In incorporated on the Si sublattice (4-fold site) in ordered Ge0.5Si2.5N4 [R-3m, No. 166] (1-in-20 replacement) was studied in DFT-PBE, where its length of lattice vector a equals 5.606 angstrom, its lattice constant c equals 13.82 angstrom, its average of the 4 shortest interatomic distances from the doping site equals 2.053 angstrom and its volume change per atom equals 2.641 %. ordered Ga0.4Al0.6As0.8Sb0.2(11-20) [R3m, No. 160] (film thickness 4.1 Å) was studied in DFT-PBEsol, where its mean nearest-neighbour distance equals 2.420 angstrom, its vertical distance between the film's topmost and bottommost nuclei equals 2.993 angstrom and its shortest interatomic distance equals 2.389 angstrom. Within DFT-PBEsol, the (11-20) facet of Co-Cu compound CoCu [P-6m2, No. 187] (film thickness 6.1 Å) is found to have a mean nearest-neighbour distance of 2.353 angstrom, a vertical distance between the film's topmost and bottommost nuclei of 4.901 angstrom and a shortest interatomic distance of 2.273 angstrom. Within DFT-PBEsol, theta-Al2O3(001) [C2/m, No. 12] (film thickness 10.9 Å) is found to have an electron affinity (EA) of 3.79 eV. When Al2O3 (phase not stated) is measured, the electron affinity is 1.92 eV. Within DFT-r2SCAN, the Au-Cu-Al compound AuCu4Al5 [Cm, No. 8] is found to have a shortest interatomic distance of 2.387 angstrom. Within DFT-HSE06, a two-dimensional crystal of GeSb2Se2Te2 [R3m, No. 160] (number of layers: 1) (remark: doubtful) is found to have an electron affinity (EA) of 5.00 eV. The (100) facet of TiMo3N2 (titanium molybdenum nitride) [Imm2, No. 44] (film thickness 4.2 Å) was studied in DFT-PBE, where its WF equals 3.59 eV. P incorporated on the S sublattice (next to 1 Hg and 3 Zn) in ordered Cd0.25Hg0.25Zn0.5S [R3m, No. 160] (x_P = 25%) was studied in LAK, where its calculated widest gap in the density of states around EF equals 1.206 eV and its calculated occupied-unoccupied gap equals 0.000 eV. A two-dimensional crystal of InBiSe2Te [R3m, No. 160] (3 layers thick) was studied in PBE+D3(BJ) (remark: doubtful), where its valence band maximum below the vacuum level equals 5.33 eV. Within HSE06@PBE, Mg incorporated on the In sublattice in a sheet of ordered In0.5Ga0.5S0.5Se0.5 (1-in-9 replacement) (remark: doubtful) is found to have a valence band maximum below the vacuum level of 6.52 eV. Within PBE0@PBE, ordered In0.5Ga0.5N(010) [Cm, No. 8] (film thickness 8.4 Å) is found to have a valence band maximum below the vacuum level of 6.57 eV. Within DFT-PBEsol, neutral antisite Sb on the Te sublattice (site 1 of 4) in ordered Sn0.5Ge0.5Sb2Te4 [P-1, No. 2] (supercell size: 28 atoms, reference: pure elements) is found to have an E_f of -0.18 eV.